DFT results

With r2SCAN ΔSCF on r2SCAN+rVV10 geometries, we obtain for a C atom (bonded to O and 2 C; one of 3 alike) of intact adsorbed Ir(acac)3 on bare Ir(111) (coverage 0.63 per nm²) (remark: not checked against measurements) an initial-state part of the C 1s shift (relative to C bonded to O and 2 C in gaseous Ir(acac)3, after adding the adsorbate-free surface's work function) of 2.07 eV.

With r2SCAN ΔSCF on r2SCAN+rVV10 geometries, we obtain for a C atom (bonded to H, C and N; one of 2 alike) of intact adsorbed pyridine on (2×2) adatom and rest-atom reconstruction of bare Si(111) (areal coverage of 0.65 per square nanometer) (remark: not checked against measurements; the real surface's full reconstruction is left out) an initial-state part of the C 1s shift (relative to C bonded to H, N and C in gaseous pyridine) of 0.54 eV.

Calculations on a C atom (in C5H7O2; bonded to O and 2 C; one of 2 alike) of reacted acetylacetone (enol) (split into C5H7O2 (on Al) and H (on O)) on Al2O3(1-102) (α phase, clean surface) (areal coverage of 0.82 per square nanometer) with r2SCAN ΔSCF on r2SCAN+rVV10 geometries (remark: not checked against measurements; other products may be lower) yield an initial-state part of the C 1s shift (relative to C bonded to O and 2 C in gaseous Hacac, C-O 1.25 Å, C-C 1.43 to 1.50 Å) of 0.59 eV.

With r2SCAN ΔSCF on r2SCAN+rVV10 geometries, we obtain for a C atom (bonded to O and Co; one of 2 alike) of intact adsorbed Co2(CO)8 on clean Cu(111) (areal coverage of 1.14 per square nanometer) (remark: not checked against measurements; at best metastable, as a reacted form is lower) an initial-state part of the C 1s shift (relative to C bonded to O and Co in gaseous Co2(CO)8, a mean over 6 such atoms, after adding the adsorbate-free surface's work function) of -0.03 eV.

Calculations on a C atom (in C10H10LaO3; bonded to H and 2 C; C-C 1.38 to 1.42 Å) of the adsorbed product of the step O-La(C5H5)2* + O3 → O-La(C5H5)(C5H5O3)* (earlier: LaCp3 binds at O-H and loses Cp as CpH) on α-cristobalite SiO2(101) with 4.9 single silanols per nm² (coverage 0.61 per nm²) with r2SCAN ΔSCF on r2SCAN+rVV10 geometries (remark: not checked against measurements; the product may have lower forms) yield an initial-state part of the C 1s shift (relative to C bonded to H, 2 C and La in gaseous LaCp3) of 0.75 eV.

Calculations on a C atom (in C5H7O2; bonded to O and 2 C; one of 2 alike) of reacted acetylacetone (enol) (split into C5H7O2 (on Si) and H (on N)) on pristine β-Si3N4(10-10) (areal coverage of 0.76 per square nanometer) with r2SCAN ΔSCF on r2SCAN+rVV10 geometries (remark: not checked against measurements; other products may be lower) yield an initial-state part of the C 1s shift (relative to C bonded to O and 2 C in gaseous Hacac, C-O 1.25 Å, C-C 1.43 to 1.50 Å) of 2.69 eV.

With r2SCAN ΔSCF on r2SCAN+rVV10 geometries, we obtain for a C atom (bonded to H and 2 C; one of 3 alike) of intact adsorbed pyridine on InP(110) (clean surface) (areal coverage of 0.68 per square nanometer) (remark: not checked against measurements) an initial-state part of the C 1s shift (relative to C bonded to H and 2 C in gaseous pyridine, a mean over 3 such atoms) of 1.24 eV.

With r2SCAN ΔSCF on r2SCAN+rVV10 geometries, we obtain for a C atom (in C3H9Si; bonded to 3 H and Si; one of 3 alike) of the adsorbed product of the step N-H* + SiMe3(NMe2) → N-SiMe3* + HNMe2 on θ-TaN(0001), with a full layer of NH in the places of the next N (areal coverage of 1.12 per square nanometer) (remark: not checked against measurements; an idealized termination; the program warned about the relaxation's electronic state; the slab is probably too thin, so it may be 0.4 eV off; the product may have lower forms) an initial-state contribution to ΔEB(C 1s), referred to the vacuum level by adding the adsorbate-free slab's work function, relative to the C site with one Si and 3 H neighbors in (CH3)3SiN(CH3)2(g) of -0.55 eV.

Calculations on a C atom (bonded to 3 H and Al; one of 2 alike) of intact adsorbed AlMe2(OiPr) on TiN(100) (clean surface) (areal coverage of 0.86 per square nanometer) with r2SCAN ΔSCF on r2SCAN+rVV10 geometries (remark: not checked against measurements) yield an initial-state part of the C 1s shift (relative to C bonded to 3 H and Al in gaseous AlMe2(OiPr), after adding the adsorbate-free surface's work function) of -0.18 eV.

Calculations on a C atom (bonded to H and 2 C; one of 4 alike) of intact adsorbed HfCp(NMe2)3 on pristine CoSi2(111) terminated by a complete Si–Co–Si triple layer (areal coverage of 0.91 per square nanometer) with r2SCAN ΔSCF on r2SCAN+rVV10 geometries (remark: not checked against measurements; partly dissociated, with a bond stretched by over 18%) yield an initial-state part of the C 1s shift (relative to C bonded to H, 2 C and Hf in gaseous HfCp(NMe2)3, after adding the adsorbate-free surface's work function) of 0.56 eV.

With r2SCAN ΔSCF on r2SCAN+rVV10 geometries, we obtain for a C atom (bonded to H and 2 O) of intact adsorbed HCOOH on fluorinated monoclinic HfO2(001) with 7.6 × 10¹⁴ bridging F atoms/cm² (areal coverage of 0.95 per square nanometer) (remark: not checked against measurements; one of several forms of this termination; the surface is metastable, as it has a lower form) an initial-state term of the C 1s core-level binding-energy shift relative to C with one H and 2 O neighbours in gaseous HCOOH of 1.29 eV.

With r2SCAN ΔSCF, we obtain for the C–Ga complex (CO–GaZr) in monoclinic ZrO2 in P21/c, No. 14 (charge -3, on the O site with 4 Zr at 2.15 to 2.27 Å, atom: C with 1 Ga at 1.95 Å and 3 Zr at 2.18 to 2.21 Å, part of the defect) (remark: such values missed their lab check) an initial-state contribution to the C 1s core-level shift relative to interstitial C in charge state +4 of -10.12 eV.